Calculated properties

Calculations on Y2B2O4SeS (Cm, #8) with AM05 yield an energy of mixing from YBO2Se and YBO2S in the Cmc21 structure of 5.975 meV/atom.